Relaxed structures from a DFT study of these cases:
- tricarbonyl(trimethylenemethane)ruthenium adsorbed on a full inhibitor layer of (3-aminopropyl)triethoxysilane (bound by APTES + H* → SiC7H18NO2* + C2H6O; 0.7 per nm²) on methylated amorphous SiO2 (a model of SiOCH), with 2.8 Si-CH3 and 1.4 OH per nm²
- the reaction O-H* + Ru(tmm)(CO)3 → O-Ru(CO)3(tmm·H)* (Ru(tmm)(CO)3 = tricarbonyl(trimethylenemethane)ruthenium) at a full inhibitor layer of (3-aminopropyl)triethoxysilane (bound by APTES + H* → SiC7H18NO2* + C2H6O; 0.7 per nm²) on methylated amorphous SiO2 (a model of SiOCH), with 2.8 Si-CH3 and 1.4 OH per nm²
- the reaction [C7H18NO2Si]* + Ru(tmm)(CO)3 → [C7H18NO2Si]Ru(tmm)(CO)2* + CO (Ru(tmm)(CO)3 = tricarbonyl(trimethylenemethane)ruthenium) at a full inhibitor layer of (3-aminopropyl)triethoxysilane (bound by APTES + H* → SiC7H18NO2* + C2H6O; 0.7 per nm²) on methylated amorphous SiO2 (a model of SiOCH), with 2.8 Si-CH3 and 1.4 OH per nm²
- the reaction Ru(tmm)(CO)3 → Ru(tmm)(CO)2* + CO (Ru(tmm)(CO)3 = tricarbonyl(trimethylenemethane)ruthenium) at a full inhibitor layer of (3-aminopropyl)triethoxysilane (bound by APTES + H* → SiC7H18NO2* + C2H6O; 0.7 per nm²) on methylated amorphous SiO2 (a model of SiOCH), with 2.8 Si-CH3 and 1.4 OH per nm²

They can include metastable forms and reference structures, such as a clean host or a free molecule. Learned potentials proposed many of the starting structures, and made any amorphous part.

A slab (C18H43NO61RuSi30), relaxed in r2SCAN+rVV10 with the first 34 atoms held:
154
Lattice="12.0481 0 0 -0.1842 12.0409 0 0 0 30" pbc="T T F"
H 6.495 8.504 6
H 1.397 2.37 6.221
H 5.891 4.253 6.189
H 11.44 11.547 6.235
O 0.269 11.591 6.618
O 0.771 2.226 6.933
O 8.161 3.645 7.092
H 10.633 4.226 7.212
Si 6.606 3.958 7.436
Si 6.571 8.685 7.449
Si 0.771 0.764 7.654
O 7.192 10.182 7.744
H 2.94 4.14 7.884
Si 9.444 3.98 8.027
O 5.941 2.668 8.148
O 7.549 7.546 8.092
O 5.076 8.57 8.086
O 2.237 0.405 8.21
O 6.488 5.182 8.481
O 9.145 0.083 8.704
O 11.695 0.874 8.784
O 9.067 5.368 8.81
O 3.884 10.753 8.875
O 9.703 2.679 8.951
Si 7.654 6.183 8.968
Si 7.948 10.878 9.001
Si 3.326 0.06 9.346
Si 10.2 1.178 9.301
Si 4.285 9.267 9.312
O 8.806 9.659 9.647
O 2.968 8.441 9.835
O 6.863 11.426 10.101
O 5.329 9.28 10.562
O 2.308 11.819 10.685
Si 3.018 4.302 9.331
O 3.027 5.897 9.468
O 4.473 1.163 9.664
Si 5.368 2.514 9.669
O 4.383 3.743 9.99
O 1.803 3.61 10.158
O 7.321 6.477 10.516
Si 2.856 7.024 10.583
O 6.54 2.632 10.803
O 10.335 1.087 10.903
Si 9.222 9.495 11.203
O 1.414 6.777 11.29
O 10.695 10.079 11.43
O 11.743 3.255 11.563
O 4.14 7.038 11.59
Si 1.315 3.321 11.677
O 9.05 7.983 11.717
Si 7.092 11.461 11.719
Si 10.472 2.332 11.929
O 9.044 3.152 11.859
Si 4.989 8.398 11.921
Si 7.579 2.414 12.031
Si 7.705 7.102 11.95
Si 2.05 0.307 12.144
O 7.922 0.846 12.053
O 8.19 10.357 12.086
O 2.002 1.94 12.22
O 0.368 11.838 12.39
O 6.433 7.971 12.513
O 1.712 4.576 12.658
Si 1.174 6.121 12.763
Si 11.437 10.622 12.758
O 5.884 11.238 12.779
O 4.001 9.26 12.866
O 8.045 5.969 13.02
O 0.244 9.337 13.23
O 2.836 11.66 13.256
O 10.746 1.806 13.415
O 11.732 6.11 13.401
O 7.067 2.761 13.529
H 9.273 3.892 13.694
O 1.942 7.207 13.72
O 10.378 11.231 13.837
Si 3.389 10.291 13.947
Si 1.124 8.509 14.302
Si 6.009 11.233 14.446
Si 10.282 0.678 14.478
H 8.28 10.274 14.476
O 9.283 4.296 14.571
Si 8.564 5.763 14.555
O 8.733 0.978 14.801
O 2.231 9.566 14.821
O 6.195 0.727 14.932
Si 7.357 1.867 14.905
O 9.741 6.835 14.95
H 7.04 9.108 14.936
Si 11.331 6.503 14.974
C 7.362 10.146 15.044
O 4.567 10.645 15.006
H 1.127 2.749 15.32
H 3.579 2.901 15.254
H 1.832 1.135 15.412
H 6.335 5.335 15.434
O 0.077 7.905 15.373
H 6.81 7.024 15.612
C 4.155 7.142 15.593
C 7.161 5.994 15.701
O 11.181 0.793 15.784
C 1.728 2.085 15.952
H 11.345 4.3 16.099
H 0.896 5.082 16.117
H 7.577 10.33 16.096
C 3.089 2.686 16.208
C 11.866 5.251 16.198
O 3.657 6.325 16.191
C 7.25 2.819 16.455
H 6.29 3.329 16.544
H 8.06 3.532 16.558
H 7.424 5.83 16.746
H 3.723 1.995 16.766
H 3.001 3.616 16.772
H 10.752 10.494 16.759
H 9.962 8.225 16.957
H 2.067 11.444 17.001
H 1.996 8.936 17.084
O 1.053 1.855 17.193
H 11.672 5.655 17.195
Si 11.583 1.252 17.292
H 7.328 2.104 17.274
Ru 4.565 10.225 17.515
O 10.522 2.42 17.715
C 5.779 8.818 17.757
C 10.456 10.668 17.801
H 9.398 10.956 17.775
C 2.684 8.993 17.915
C 2.71 11.429 17.874
C 5.882 11.511 17.86
N 9.856 8.226 17.967
H 9.546 4.875 18.135
O 6.485 7.981 18.125
H 8.864 8.339 18.142
O 6.88 0.153 18.314
H 3.029 0.335 18.377
H 2.883 8.068 18.443
C 11.298 11.806 18.405
C 10.608 9.34 18.541
H 11.671 9.071 18.55
C 2.818 10.219 18.618
H 0.262 11.442 18.601
H 11.659 3.731 18.839
C 10.693 3.215 18.892
C 9.563 4.21 19.001
H 8.603 3.696 19.068
H 11.07 0.053 19.379
C 3.923 10.222 19.549
H 10.31 9.452 19.588
H 10.71 2.564 19.775
H 9.691 4.83 19.89
H 4.144 9.309 20.092
H 4.157 11.14 20.075

A slab (C17H43NO60RuSi30), relaxed in r2SCAN+rVV10 with the first 34 atoms held:
152
Lattice="12.0481 0 0 -0.1842 12.0409 0 0 0 30" pbc="T T F"
H 6.495 8.504 6
H 1.397 2.37 6.221
H 5.891 4.253 6.189
H 11.44 11.547 6.235
O 0.269 11.591 6.618
O 0.771 2.226 6.933
O 8.161 3.645 7.092
H 10.633 4.226 7.212
Si 6.606 3.958 7.436
Si 6.571 8.685 7.449
Si 0.771 0.764 7.654
O 7.192 10.182 7.744
H 2.94 4.14 7.884
Si 9.444 3.98 8.027
O 5.941 2.668 8.148
O 7.549 7.546 8.092
O 5.076 8.57 8.086
O 2.237 0.405 8.21
O 6.488 5.182 8.481
O 9.145 0.083 8.704
O 11.695 0.874 8.784
O 9.067 5.368 8.81
O 3.884 10.753 8.875
O 9.703 2.679 8.951
Si 7.654 6.183 8.968
Si 7.948 10.878 9.001
Si 3.326 0.06 9.346
Si 10.2 1.178 9.301
Si 4.285 9.267 9.312
O 8.806 9.659 9.647
O 2.968 8.441 9.835
O 6.863 11.426 10.101
O 5.329 9.28 10.562
O 2.308 11.819 10.685
Si 3.015 4.3 9.332
O 3.016 5.895 9.47
O 4.473 1.163 9.665
Si 5.368 2.515 9.67
O 4.382 3.744 9.989
O 1.802 3.606 10.159
O 7.319 6.479 10.514
Si 2.857 7.024 10.585
O 6.539 2.634 10.805
O 10.333 1.084 10.903
Si 9.223 9.494 11.203
O 1.421 6.784 11.304
O 10.696 10.077 11.43
O 11.741 3.248 11.567
O 4.149 7.033 11.582
Si 1.313 3.318 11.679
O 9.052 7.982 11.716
Si 7.091 11.458 11.718
Si 10.472 2.324 11.936
O 9.045 3.146 11.869
Si 7.706 7.102 11.948
Si 4.993 8.394 11.916
Si 7.578 2.412 12.035
Si 2.05 0.305 12.144
O 7.919 0.844 12.054
O 8.19 10.355 12.086
O 2.002 1.937 12.222
O 0.37 11.832 12.392
O 6.436 7.972 12.514
O 1.706 4.572 12.66
Si 1.175 6.118 12.772
Si 11.443 10.612 12.759
O 5.883 11.235 12.779
O 4.006 9.244 12.874
O 8.043 5.964 13.013
O 0.257 9.325 13.217
O 2.841 11.656 13.25
O 10.752 1.794 13.421
O 11.724 6.117 13.392
O 7.065 2.755 13.534
H 9.254 3.895 13.707
O 1.947 7.187 13.746
O 10.389 11.219 13.844
Si 3.386 10.287 13.941
Si 1.124 8.498 14.302
Si 6.007 11.234 14.446
Si 10.287 0.666 14.485
H 8.283 10.293 14.48
O 9.255 4.298 14.584
Si 8.537 5.766 14.558
O 8.735 0.966 14.796
O 2.231 9.559 14.814
O 6.192 0.726 14.937
Si 7.362 1.86 14.908
Si 11.316 6.502 14.965
O 9.722 6.828 14.954
H 7.07 9.122 14.989
O 4.567 10.636 15
C 7.371 10.169 15.058
H 1.238 2.653 15.435
H 6.29 5.328 15.39
O 0.058 7.909 15.363
H 1.887 1.013 15.526
H 3.712 2.687 15.482
H 6.732 7.025 15.561
C 7.1 6.003 15.671
O 11.174 0.778 15.801
C 1.79 1.957 16.077
H 11.351 4.29 16.071
H 0.896 5.086 16.089
H 7.589 10.395 16.102
C 11.865 5.244 16.177
C 3.157 2.506 16.406
C 7.281 2.802 16.466
H 6.318 3.301 16.585
H 8.088 3.52 16.555
H 7.339 5.853 16.723
H 10.767 10.473 16.779
H 10.086 8.171 16.949
H 2.235 8.404 16.904
H 1.788 10.912 16.941
H 3.724 1.794 17.009
H 3.075 3.444 16.958
H 11.672 5.639 17.178
Si 11.552 1.217 17.324
O 1.058 1.724 17.284
H 7.381 2.082 17.277
Ru 4.485 10.153 17.468
O 10.54 2.443 17.701
C 5.912 8.965 17.701
C 2.877 8.566 17.756
C 10.438 10.61 17.816
H 9.362 10.816 17.769
C 2.418 10.966 17.822
C 5.48 11.676 17.921
N 9.989 8.138 17.958
H 9.55 4.887 18.123
O 6.725 8.226 18.057
H 8.993 8.2 18.136
H 3.238 7.679 18.261
H 2.389 11.9 18.368
O 6.245 0.481 18.451
H 11.752 9.086 18.548
C 10.674 9.287 18.545
C 2.745 9.763 18.511
C 11.173 11.799 18.461
H 11.676 3.758 18.82
H 0.121 11.475 18.774
C 10.713 3.239 18.878
C 9.579 4.228 18.993
H 8.622 3.711 19.075
H 10.835 0.061 19.375
C 3.803 9.935 19.479
H 10.371 9.372 19.593
H 10.739 2.588 19.762
H 9.715 4.855 19.876
H 4.183 9.058 19.991
H 3.84 10.856 20.05

A slab (C11H37NO58Si30), relaxed in r2SCAN+rVV10 with the first 34 atoms held:
137
Lattice="12.0481 0 0 -0.1842 12.0409 0 0 0 27.5" pbc="T T F"
H 6.495 8.504 6
H 1.397 2.37 6.221
H 5.891 4.253 6.189
H 11.44 11.547 6.235
O 0.269 11.591 6.618
O 0.771 2.226 6.933
O 8.161 3.645 7.092
H 10.633 4.226 7.212
Si 6.606 3.958 7.436
Si 6.571 8.685 7.449
Si 0.771 0.764 7.654
O 7.192 10.182 7.743
H 2.94 4.14 7.884
Si 9.444 3.98 8.027
O 5.941 2.668 8.148
O 7.549 7.546 8.092
O 5.076 8.57 8.086
O 2.237 0.405 8.21
O 6.488 5.182 8.481
O 9.145 0.083 8.704
O 11.695 0.874 8.784
O 9.067 5.368 8.81
O 3.884 10.753 8.875
O 9.703 2.679 8.951
Si 7.654 6.183 8.968
Si 7.948 10.878 9
Si 3.326 0.06 9.347
Si 10.2 1.178 9.301
Si 4.285 9.267 9.312
O 8.806 9.659 9.647
O 2.968 8.441 9.835
O 6.863 11.426 10.101
O 5.329 9.28 10.562
O 2.308 11.819 10.685
Si 3.017 4.299 9.331
O 3.015 5.894 9.469
O 4.473 1.163 9.663
Si 5.368 2.513 9.671
O 4.385 3.744 9.991
O 1.803 3.605 10.154
O 7.305 6.464 10.515
Si 2.851 7.024 10.58
O 6.535 2.623 10.815
O 10.323 1.085 10.903
Si 9.203 9.48 11.211
O 1.409 6.795 11.29
O 11.728 3.257 11.542
O 10.681 10.033 11.468
O 4.136 7.033 11.584
Si 1.298 3.32 11.669
O 9.021 7.967 11.722
Si 7.092 11.464 11.716
Si 10.466 2.331 11.928
O 9.04 3.154 11.869
Si 4.97 8.402 11.919
Si 7.58 2.41 12.042
Si 7.675 7.09 11.951
Si 2.007 0.301 12.129
O 7.932 0.843 12.07
O 8.177 10.349 12.096
O 1.974 1.935 12.214
O 0.313 11.849 12.332
O 6.41 7.963 12.517
O 1.678 4.579 12.65
O 5.864 11.259 12.745
Si 1.153 6.128 12.753
Si 11.432 10.618 12.772
O 3.976 9.247 12.87
O 7.999 5.954 13.029
O 11.687 6.141 13.344
O 0.284 9.372 13.266
O 2.74 11.62 13.254
O 10.756 1.82 13.418
O 7.083 2.757 13.547
O 1.919 7.178 13.746
H 9.244 3.875 13.771
O 10.392 11.241 13.866
Si 3.355 10.284 13.955
Si 1.129 8.496 14.336
Si 5.97 11.234 14.413
Si 10.33 0.697 14.504
O 9.182 4.284 14.645
Si 8.494 5.766 14.57
H 7.067 9.103 14.676
H 8.275 10.378 14.723
O 6.233 0.718 14.926
O 8.789 1.018 14.862
Si 7.382 1.859 14.917
Si 11.293 6.504 14.921
O 9.696 6.82 14.941
O 2.257 9.513 14.88
H 3.58 2.063 14.982
C 7.272 10.109 15.045
O 4.527 10.72 14.95
H 1.967 2.78 15.149
H 6.23 5.445 15.428
O 0.033 7.89 15.362
H 1.893 0.335 15.589
C 2.778 2.289 15.689
C 7.094 6.039 15.727
H 6.803 7.091 15.71
O 11.263 0.856 15.785
H 11.502 4.194 15.75
H 0.891 5.168 16.118
C 11.847 5.178 16.064
H 7.247 10.083 16.138
C 2.292 1.019 16.348
H 3.16 2.981 16.442
H 10.225 9.992 16.383
C 7.195 2.764 16.5
H 6.237 3.284 16.542
H 7.996 3.47 16.699
H 7.345 5.787 16.758
H 3.115 0.503 16.852
H 9.023 7.866 16.863
H 11.475 5.37 17.073
H 0.458 10.344 17.168
Si 11.868 0.611 17.29
O 1.288 1.318 17.323
H 7.192 2.008 17.289
H 10.171 2.987 17.376
C 10.36 10.152 17.458
C 11.7 10.855 17.707
N 9.005 8.15 17.837
H 9.522 10.773 17.791
H 11.161 8.217 17.912
C 10.269 8.81 18.167
C 10.613 2.739 18.348
O 10.922 1.348 18.387
H 11.538 3.317 18.449
H 8.894 7.304 18.384
H -0.083 10.79 18.77
H 10.295 8.976 19.249
H 8.737 2.481 19.37
H 9.392 4.125 19.445
C 9.653 3.065 19.467
H 10.103 2.84 20.435

A slab (C18H43NO61RuSi30), relaxed in r2SCAN+rVV10 with the first 34 atoms held:
154
Lattice="12.0481 0 0 -0.1842 12.0409 0 0 0 30" pbc="T T F"
H 6.495 8.504 6
H 1.397 2.37 6.221
H 5.891 4.253 6.189
H 11.44 11.547 6.236
O 0.269 11.591 6.618
O 0.771 2.226 6.933
O 8.161 3.645 7.092
H 10.633 4.226 7.212
Si 6.606 3.958 7.436
Si 6.571 8.685 7.449
Si 0.771 0.764 7.654
O 7.192 10.182 7.744
H 2.94 4.14 7.884
Si 9.444 3.98 8.027
O 5.941 2.668 8.148
O 7.549 7.546 8.092
O 5.076 8.57 8.086
O 2.237 0.405 8.21
O 6.488 5.182 8.481
O 9.145 0.083 8.704
O 11.695 0.874 8.784
O 9.067 5.368 8.81
O 3.884 10.753 8.875
O 9.703 2.679 8.951
Si 7.654 6.183 8.968
Si 7.948 10.878 9.001
Si 3.326 0.06 9.346
Si 10.2 1.178 9.301
Si 4.285 9.267 9.312
O 8.806 9.659 9.647
O 2.968 8.441 9.835
O 6.863 11.426 10.101
O 5.329 9.28 10.562
O 2.308 11.819 10.685
Si 3.019 4.3 9.331
O 3.017 5.895 9.469
O 4.473 1.164 9.662
Si 5.369 2.513 9.671
O 4.386 3.745 9.99
O 1.804 3.606 10.154
O 7.305 6.467 10.513
Si 2.85 7.024 10.582
O 6.537 2.622 10.813
O 10.324 1.082 10.903
Si 9.202 9.487 11.212
O 1.407 6.792 11.289
O 11.729 3.254 11.538
O 10.679 10.038 11.476
O 4.134 7.035 11.586
Si 1.298 3.318 11.668
O 9.026 7.971 11.716
Si 7.089 11.468 11.716
Si 10.468 2.328 11.926
O 9.044 3.153 11.862
Si 7.684 7.091 11.946
Si 4.974 8.4 11.921
Si 7.583 2.411 12.04
Si 2.004 0.299 12.129
O 7.936 0.844 12.07
O 8.169 10.347 12.096
O 1.974 1.933 12.211
O 0.309 11.849 12.334
O 6.414 7.955 12.518
O 1.673 4.578 12.65
O 5.855 11.273 12.74
Si 1.148 6.126 12.753
Si 11.428 10.62 12.781
O 3.987 9.245 12.881
O 8.036 5.953 13.011
O 0.278 9.374 13.282
O 2.733 11.612 13.253
O 10.758 1.82 13.418
O 11.683 6.14 13.353
O 7.093 2.767 13.544
H 9.237 3.857 13.746
O 1.916 7.179 13.741
O 10.387 11.244 13.874
Si 3.355 10.283 13.958
Si 1.129 8.49 14.342
Si 5.959 11.259 14.408
Si 10.33 0.704 14.51
O 9.221 4.278 14.616
Si 8.515 5.75 14.553
H 7.032 9.118 14.696
H 8.26 10.383 14.701
O 6.233 0.739 14.922
O 8.79 1.028 14.87
Si 7.385 1.877 14.925
Si 11.298 6.488 14.935
O 2.261 9.506 14.885
H 3.442 1.996 14.959
O 9.699 6.804 14.985
C 7.258 10.13 15.039
O 4.52 10.739 14.951
H 1.755 2.528 15.104
H 6.229 5.39 15.333
O 0.035 7.881 15.37
H 6.745 7.058 15.543
C 7.065 6.018 15.646
C 2.63 2.189 15.664
H 2.005 0.131 15.764
O 11.276 0.859 15.785
H 11.489 4.179 15.762
H 0.911 5.122 16.074
C 11.867 5.155 16.063
H 7.217 10.148 16.132
H 2.937 2.988 16.342
C 2.309 0.936 16.446
H 9.983 10.105 16.361
C 7.194 2.811 16.486
H 6.236 3.333 16.508
H 7.995 3.519 16.672
H 7.262 5.825 16.7
H 8.408 8.335 16.913
H 3.187 0.583 16.994
H 5.465 7.95 17.008
H 0.289 10.225 17.037
H 11.54 5.349 17.088
Si 11.838 0.541 17.296
H 7.184 2.073 17.29
O 1.276 1.192 17.402
H 10.146 2.918 17.424
H 4.703 9.559 17.447
C 10.196 10.179 17.433
C 2.272 7.323 17.533
H 10.745 8.112 17.594
C 11.597 10.764 17.639
C 5.268 8.693 17.773
N 8.647 8.303 17.901
H 9.446 10.847 17.865
C 10.036 8.807 18.058
H 8.629 7.321 18.155
O 10.878 1.246 18.395
C 10.553 2.636 18.403
O 1.761 7.902 18.353
O 7.251 0.066 18.499
H 11.468 3.217 18.564
H -0.14 10.637 18.683
C 7.123 10.972 18.718
H 6.21 6.401 18.785
C 5.139 8.251 19.126
H 10.252 8.85 19.127
Ru 6.997 9.157 19.14
H 8.647 2.304 19.339
C 9.546 2.9 19.496
H 9.268 3.956 19.51
C 5.993 7.173 19.517
H 4.472 10.198 19.821
C 5.032 9.311 20.09
H 9.963 2.642 20.47
H 5.988 6.852 20.551
C 8.02 9.264 20.718
H 5.026 9.056 21.142
O 8.566 9.339 21.729

A slab (C17H43NO60RuSi30), relaxed in r2SCAN+rVV10 with the first 34 atoms held:
152
Lattice="12.0481 0 0 -0.1842 12.0409 0 0 0 30" pbc="T T F"
H 6.495 8.504 6
H 1.397 2.37 6.221
H 5.891 4.253 6.189
H 11.44 11.547 6.236
O 0.269 11.591 6.618
O 0.771 2.226 6.933
O 8.161 3.645 7.092
H 10.633 4.226 7.212
Si 6.606 3.958 7.436
Si 6.571 8.685 7.449
Si 0.771 0.764 7.654
O 7.192 10.182 7.744
H 2.94 4.14 7.884
Si 9.444 3.98 8.027
O 5.941 2.668 8.148
O 7.549 7.546 8.092
O 5.076 8.57 8.086
O 2.237 0.405 8.21
O 6.488 5.182 8.481
O 9.145 0.083 8.704
O 11.695 0.874 8.784
O 9.067 5.368 8.81
O 3.884 10.753 8.875
O 9.703 2.679 8.951
Si 7.654 6.183 8.968
Si 7.948 10.878 9.001
Si 3.326 0.06 9.346
Si 10.2 1.178 9.301
Si 4.285 9.267 9.312
O 8.806 9.659 9.647
O 2.968 8.441 9.835
O 6.863 11.426 10.101
O 5.329 9.28 10.562
O 2.308 11.819 10.685
Si 3.018 4.3 9.331
O 3.016 5.895 9.468
O 4.473 1.164 9.662
Si 5.369 2.513 9.671
O 4.387 3.745 9.99
O 1.805 3.606 10.155
O 7.308 6.465 10.514
Si 2.85 7.024 10.581
O 6.537 2.621 10.812
O 10.326 1.084 10.903
Si 9.202 9.488 11.212
O 1.407 6.792 11.29
O 11.729 3.256 11.541
O 10.677 10.044 11.477
O 4.136 7.033 11.584
Si 1.3 3.318 11.669
O 9.028 7.972 11.716
Si 7.088 11.468 11.716
Si 10.468 2.33 11.927
O 9.043 3.154 11.861
Si 7.687 7.091 11.946
Si 4.975 8.398 11.919
Si 7.583 2.41 12.038
Si 2.006 0.298 12.131
O 7.937 0.843 12.07
O 8.166 10.346 12.096
O 1.974 1.932 12.212
O 0.313 11.845 12.343
O 6.415 7.953 12.516
O 1.677 4.578 12.651
O 5.853 11.274 12.739
Si 1.151 6.127 12.754
Si 11.424 10.621 12.787
O 3.989 9.242 12.88
O 8.043 5.956 13.014
O 2.741 11.613 13.25
O 0.264 9.369 13.291
O 10.755 1.822 13.419
O 11.687 6.139 13.356
O 7.09 2.768 13.54
O 1.919 7.18 13.742
H 9.232 3.853 13.752
O 10.381 11.249 13.877
Si 3.358 10.281 13.957
Si 1.128 8.49 14.345
Si 5.959 11.257 14.408
Si 10.325 0.709 14.513
O 9.222 4.278 14.619
Si 8.521 5.752 14.556
H 7.048 9.12 14.643
H 8.264 10.393 14.725
O 6.23 0.737 14.919
O 8.786 1.036 14.874
Si 7.378 1.879 14.924
Si 11.307 6.483 14.94
O 2.26 9.508 14.88
H 3.54 1.969 15.027
O 9.708 6.8 14.992
C 7.257 10.12 15.029
O 4.523 10.734 14.953
H 1.893 2.616 15.168
H 6.231 5.413 15.33
O 0.048 7.871 15.381
C 7.072 6.03 15.648
H 6.766 7.074 15.55
H 1.934 0.181 15.688
C 2.726 2.18 15.725
H 11.517 4.166 15.744
O 11.269 0.862 15.788
H 0.92 5.125 16.093
C 11.876 5.144 16.063
H 7.189 10.097 16.121
C 2.297 0.911 16.424
H 9.95 10.138 16.394
C 7.17 2.825 16.475
H 3.073 2.912 16.457
H 6.213 3.349 16.477
H 7.969 3.535 16.664
H 7.264 5.829 16.702
H 3.14 0.453 16.949
H 8.414 8.324 16.919
H 0.275 10.226 17.049
H 11.53 5.321 17.084
H 5.465 7.753 17.129
Si 11.835 0.547 17.298
H 7.147 2.096 17.285
O 1.277 1.193 17.387
H 10.126 2.903 17.404
H 4.647 9.355 17.489
C 10.185 10.191 17.463
H 10.749 8.126 17.58
C 11.59 10.772 17.653
N 8.653 8.296 17.907
C 5.254 8.534 17.851
H 9.444 10.85 17.924
C 10.039 8.807 18.063
H 8.639 7.314 18.164
O 7.118 0.018 18.316
O 10.882 1.256 18.4
C 10.522 2.636 18.393
H 11.419 3.241 18.567
C 7.041 10.943 18.604
H -0.141 10.653 18.696
H 6.329 6.354 18.971
H 10.261 8.832 19.131
Ru 7.002 9.154 19.138
C 5.183 8.173 19.231
H 8.609 2.257 19.297
C 9.488 2.88 19.465
H 9.178 3.928 19.464
C 6.097 7.161 19.661
H 4.455 10.131 19.829
C 5.058 9.284 20.132
H 9.895 2.643 20.449
H 6.131 6.902 20.712
C 8.056 9.399 20.679
H 5.092 9.094 21.198
O 8.619 9.562 21.671
